DFT results

[r2SCAN meta-GGA] La3Si2 (Immm): DOS(EF) = 0.72 per eV per atom
[r2SCAN meta-GGA] cubic Nb₂MnRu (Fm3̄m): formation energy = -0.09 eV per atom